DFT results

Crystal & Symmetry & Theory & Result \\
\hline
NiGeF₆ & R3̄, #148 & r2SCAN+U & net magnetization 0.0 μB/atom \\
In₂Zn₅Te₈ & I4̄m2, #119 & perturbation theory (r2SCAN) & electronic dielectric constant supplied to AMSET 8.4 \\
AlB₂ & P6/mmm, #191 & linear response in r2SCAN & λ 0.475 \\
(0 1 1)-oriented InCaBr₃ surface & Cmcm, #63 & r2SCAN & surface energy 0.2 J/m2 \\
(1 1 2)-oriented GaPd₂ surface & Pnma, #62 & r2SCAN & E_vac − EF 4.6 eV \\
Co₇Mn & Fm3̄m, #225 & phonons alone in PBEsol, with the spins held in order, at 300 K & phonon-limited electron mean free path at room temperature 3.9 nm; ρph(300 K) 22.88 uOhm cm \\
(0001)-oriented Fe₄VTi₅ surface & R3̄m, #166 & r2SCAN & surface energy 2.4 J/m2 \\
ZnSe & P6₂22, #180 & Boltzmann transport at a constant relaxation time (r2SCAN's bands fitted to HSE06's, with spin-orbit coupling) & ratio of the maximum n-type power factor along the best axis to the worst-axis power factor at the same carrier concentration and 600 K 1.0; thermoelectric power factor (PF) anisotropy ratio, best/worst axis, with hole doping optimised for the best axis (T = 600 K) 3.8; Fermi surface complexity factor at a hole concentration of 10²¹ cm⁻³ and 600 K 1.6 \\